First-principles data

ordered LaAl0.75Ga0.25O3 (space group P-1) / GGA-PBEsol (remark: doubtful) / harmonic mean of the directional hole effective masses 1.554 m_e
magnesium niobate (MgNb2O6) (space group C2/m) / N12 / harmonic mean of the directional hole effective masses 2.479 m_e
Al6P5As (space group P3m1) / BEEF-vdW / harmonic mean of the directional hole effective masses 0.402 m_e
AgScSiSe4 (space group I-4) / r²SCAN / harmonic mean of the directional hole effective masses 1.745 m_e
Be4CdZn3Se8 (space group P3m1) / HLE16 / harmonic mean of the directional hole effective masses 0.764 m_e
Mg2Zn3O5 (space group Imm2) / PBEsol+U (remark: doubtful) / harmonic mean of the directional hole effective masses 1.298 m_e
ordered Ba0.5Sr0.5CaOSe (space group P3m1) / GGA-PBEsol / harmonic mean of the directional hole effective masses 1.254 m_e / shear modulus (VRH average) 19.62 GPa / Young's modulus (Voigt–Reuss–Hill average) 52.01 GPa / C11 71.32 GPa / C12 36.54 GPa
W3Te2S4 (space group P1) / rVV10 / harmonic mean of the directional hole effective masses 0.949 m_e / shear modulus (VRH average) 25.89 GPa / Young's modulus (Voigt–Reuss–Hill average) 66.09 GPa / maximum phonon frequency at Γ (simulation cell) 381.7 cm⁻¹ / alloy formation enthalpy from the R3m parent compounds WS2 and WTe2 10.35 meV atom⁻¹ / Poisson's ratio (Hill) 0.276
ordered RuGe0.25Si0.75 (space group R3) / r²SCAN (remark: doubtful: the gap is so narrow that the bands may be inverted) / harmonic mean of the directional hole effective masses 1.297 m_e
SrGaTlS4 (space group P4/nbm) / GGA-PBEsol / harmonic mean of the directional hole effective masses 0.972 m_e / shear modulus (VRH average) 19.98 GPa / Young's modulus (Voigt–Reuss–Hill average) 50.48 GPa / C11 56.29 GPa / C12 21.54 GPa
BaSrPtO3 (space group C2/m) / r2SCAN+rVV10 / harmonic mean of the directional hole effective masses 1.636 m_e
ordered Hf0.2Zr0.8S0.6Se1.4 (space group P3m1) / TASK / harmonic mean of the directional hole effective masses 0.341 m_e
gallium tantalate (GaTaO4) (space group F-43m) / WC (remark: doubtful) / harmonic mean of the directional hole effective masses 3.310 m_e
HfZrRh2As2 (space group P-4m2) / GGA-PBEsol / harmonic mean of the directional hole effective masses 0.324 m_e / shear modulus (VRH average) 62.04 GPa / Young's modulus (Voigt–Reuss–Hill average) 165.4 GPa / C11 255.4 GPa / C12 106.4 GPa
BaSeI (space group Immm) / MVS (remark: doubtful) / harmonic mean of the directional hole effective masses 2.645 m_e
CaZnPH (space group R-3m) / GGA-PBEsol / harmonic mean of the directional hole effective masses 0.265 m_e / shear modulus (VRH average) 50.66 GPa / Young's modulus (Voigt–Reuss–Hill average) 121.3 GPa / C11 149.3 GPa / C12 39.68 GPa
LaPtSbO6 (space group P312) / TASK (remark: doubtful) / harmonic mean of the directional hole effective masses 2.278 m_e
CdPb3S3Se (space group Pmmm) / HSE (remark: doubtful) / harmonic mean of the directional hole effective masses 0.111 m_e
K2Ag2ZrSe4 (space group C2/m) / r²SCAN / harmonic mean of the directional hole effective masses 0.472 m_e
BiFeB2O6 (space group R-3) / r2SCAN-L (remark: not the ground state) / harmonic mean of the directional hole effective masses 1.231 m_e / largest single-site spin moment (m_max) 4.050 μB
Bi4As2Se3O (space group Cm) / r²SCAN / harmonic mean of the directional hole effective masses 0.284 m_e
Na2PtS2 (space group Immm) / GGA-PBEsol / harmonic mean of the directional hole effective masses 1.089 m_e
Cs2KIn2I5 (space group C2/m) / GGA-PBEsol / harmonic mean of the directional hole effective masses 1.868 m_e / alloy formation enthalpy from the C2/m parent compounds Cs3In2I5 and K3In2I5 1.602 meV atom⁻¹ / maximum phonon frequency at Γ (simulation cell) 106.4 cm⁻¹
Ge3SeTe2 (space group C2/c) / HSE (remark: doubtful) / harmonic mean of the directional hole effective masses 0.035 m_e